## pyridine adsorbed on α-cristobalite SiO2(101) with 4.9 F per nm², molecular adsorption, coverage 0.61 nm⁻²
r²SCAN+rVV10 results
slab deformation energy: 1.13 eV
adsorbate deformation energy: 0.02 eV
adsorbate-surface interaction energy E_int at the adsorbed geometry: -1.77 eV
E_c^nl contribution to E_ads: -0.28 eV

## anatase TiO2 (space group I41/amd), F on O's site next to interstitial H, charge +2
r2SCAN results
remark: such values missed their lab check
initial-state O 1s core-level binding energy shift relative to the pristine crystal for an atom 2.0 Å from the defect center: 0.91 eV
initial-state O 1s core-level binding energy shift relative to the pristine crystal for an atom 2.1 Å from the defect center: 0.08 eV
initial-state O 1s core-level binding energy shift relative to the pristine crystal for an atom 2.2 Å from the defect center: 0.09 eV
initial-state O 1s core-level binding energy shift relative to the pristine crystal for an atom 2.7 Å from the defect center: 0.14 eV
initial-state O 1s core-level binding energy shift relative to the pristine crystal for an atom 3.0 Å from the defect center: 0.12 eV
initial-state O 1s BE shift vs. the perfect crystal (avg. of 2 atoms, 3.6 Å from defect center): 0.21 eV

## reaction AlCl* → Al* + Cl* on Al/Ni-terminated NiAl(110) precovered with 10.7 O per nm², lateral cell area: 0.94 nm²
rev-vdW-DF2 results
remark: this method missed its lab check on clean surfaces' barriers; the surface itself rearranges; only an estimate, as no saddle converged; the top lies below the separated reactants or products
activation energy from the adsorbed reactant: 1.27 eV
E_a,rev (from separately adsorbed products): -0.08 eV

## reaction Me-amd* + HI* → HMe-amd* + I* on Rh(111), HMe-amd: N,N'-dimethylacetamidine, Me-amd: N,N'-dimethylacetamidinate
harmonic transition-state theory on rev-vdW-DF2 results
remark: this method missed its lab check on barriers
lg(k_f/s⁻¹) at 200 °C, site-normalised, unit coverages: 9.8
lg(k_f/s⁻¹) at 300 °C, site-normalised, unit coverages: 10.1
lg(k_f/s⁻¹) at 400 °C, site-normalised, unit coverages: 10.3
log10 of the reverse reaction rate per site in s⁻¹ at unit coverages and 300 °C: -3.1

## Ne–Se pair (neutral atoms, isolated), lowest-lying state found, measured from the free-atom dissociation limit
scalar-relativistic ωB97M-V results
remark: not checked against measurements
V(r = 1.6 Å): 4.295 eV
V(r = 1.8 Å): 2.460 eV
V(r = 2 Å): 1.588 eV
V(r = 2.2 Å): 0.780 eV
V(r = 2.4 Å): 0.369 eV
V(r = 2.6 Å): 0.166 eV

## gas-phase reaction [MoI4]2 → 2 MoI4
a collision-limit estimate on PBE0-D3(BJ) results
remark: not checked against measurements; a ground state's spin is unsure
common logarithm of an upper bound on the high-pressure-limit rate constant in s⁻¹ at 200 °C: 11.8
common logarithm of an upper bound on the high-pressure-limit rate constant in s⁻¹ at 300 °C: 13.0

## TiN (space group Fm-3m), O migration by the interstitial mechanism, under 1 bar each of H2O and H2, as if the solution stayed dilute and no compound formed
r²SCAN + harmonic transition-state theory results
remark: not checked against measurements
base-10 logarithm of the permeability in atoms per meter per second at 100 °C: -55.0
base-10 logarithm of the permeability in atoms per meter per second at 400 °C: -21.3
base-10 logarithm of the permeability in atoms per meter per second at 800 °C: -5.5

## amorphous mixed oxide of indium, gallium and zinc in the atomic proportions 1:3:2, O atom (bonded to 1 In and 2 Ga; 3.97 Å from the defect) at interstitial H (charge +1; as a hydroxyl; nearest metals Ga at 2.4 Å, Zn at 2.6 Å, In at 2.6 Å, Ga at 2.7 Å and Zn at 2.9 Å)
r2SCAN results
remark: not checked against measurements; a learned potential made the glass; without the cell's charged background, about 0.2 eV higher per unit of positive charge; with the core hole its sign may differ
O 1s BE shift (initial state only) vs. mean O BE of the defect-free film: 0.28 eV
change in the atom's initial-state O 1s binding energy on introducing the defect: 0.05 eV

## wurtzite ZnO (space group P63mc), vacancy of O, charge +1, spin 1/2, about C3v symmetry, nucleus: Zn with 4 O at 1.96 to 2.01 Å, 5.26 Å from the atom with the most spin, mean of 3 alike
HSE06 results
remark: this charge is never the stable one
⁶⁷Zn quadrupolar coupling constant C_Q: 7.99 MHz
asymmetry of the EFG tensor: 0.27
local spin population from Voronoi analysis: 0.002 electrons
PAW-sphere p spin population of the atom: 0.001 electrons
integrated d spin density inside the atomic PAW sphere: 0.001 electrons

## adsorbate-free Cu(111) surface, ordered monolayer of the alkyne C12H5F17 (R-C≡CH → RCC* + ½ H2, R = 1H,1H,2H,2H-perfluorodecyl), surface density 3.04 molecules per nm², 1 in each cell
rev-vdW-DF2 results
gauche defect count of the molecular tails: 0 per cell
average number of bonds anchoring the adsorbate to the surface: 5 per molecule
average C(molecule)–Cu(surface) bond distance: 2.19 Å

## the second transition state in the aqueous cleavage of the Ge-N bond of Ge(OH)3-NHGeH3 (a cluster model of germanium oxynitride) by HF with H3O⁺, 3 further explicit waters, etchant at 1 mol/L, its parts already together, associative path; at this point: Ge-N breaks
ωB97M-V/SMD//B3LYP-D4 results
Ge-N Wiberg bond order (bond to the leaving group): 0.08
intrinsic atomic orbital partial charge on the central germanium atom: 1.84 e
IAO atomic charge on the departing N atom: -0.94 e

## gaseous CuCp(py), name: (cyclopentadienyl)(pyridine)copper
ωB97M-V without VV10//ωB97X-D3(BJ) results
remark: not checked against measurements
mean static electronic polarisability: 21.8 Å^3

## bare W(110), C atom (bonded to 3 H and C; one of 2 alike) of intact adsorbed 3-hexyne, coverage 0.88 per nm²
r²SCAN ΔSCF on r²SCAN+rVV10 geometries results
remark: its lab check passed, but had no case like this
E_B(C 1s) (E_F = 0, calibrated to one experimental line): 284.80 eV

## Ru(C2H5)Cp(CO)2 adsorbed on Ru(0001) precovered with 1.9 (Cp) per nm², 1.59 nm² cell
rev-vdW-DF2 results
total net Bader charge summed over the adsorbate atoms: -1.11 e
adsorption-induced work function change: -0.22 eV
highest adsorbate normal-mode frequency (harmonic approximation): 3162 cm⁻¹

## diamond cubic Si, (Al(Si)–B(Si)) defect complex, charge -1, spin 1/2, about C3v symmetry, nucleus: Si with 4 Si at 2.36 to 2.37 Å, 5.75 Å from the atom with the most spin, mean of 3 alike
DD-PBE0 on HSE06 geometries results
remark: probably depends on the cell's size; the isotropic part lacks core polarization
A_iso(²⁹Si): -2.57 MHz
A_dip(²⁹Si) (A∥ = A_iso + 2A_dip): -1.45 MHz

## loss of bromine from Al(N(CH3)2)3Br* to form Al(N(CH3)2)3* and Br* on aluminum-terminated Al3Ti(110)
rev-vdW-DF2 results
remark: this method puts whole depositions too far uphill
reaction energy with each species adsorbed separately: -0.28 eV